| Compound | Symmetry | Case | experiment | Method | Remark | Theoretical band gap [eV] |
|---|---|---|---|---|---|---|
| Hf$_{2}$TaSe$_{4}$Te$_{2}$ | No. 12 | - | - | HSE06+D3(BJ) | - | 0.00 |
| C$_{6}$H$_{11}$NO$_{5}$ | No. 1 | +1.5% [010] uniaxial strain, lateral dimensions fixed | - | HSE06+D3(BJ) | - | 6.65 |
| CsCl-type MnPd | - | -1% equibiaxial strain in (111) | unstrained MnPd (P4/mmm): band gap 0 eV (metallic, no gap) | GGA-PBEsol | not the ground state | 0.00 |
| ordered Hg$_{0.2}$Zn$_{0.8}$S$_{0.6}$Se$_{0.4}$ | No. 44 | - | - | optPBE-vdW | - | 0.69 |